Calculated properties

At the DFT-r2SCAN level, Nb4CoRu3Al2 (space group C2, monoclinic) (remark: doubtful: the cell and its end members may not have kept one structure) shows an energy of mixing from Nb2Co2Al and Nb2Ru2Al in the Immm structure of 6.514 meV/atom.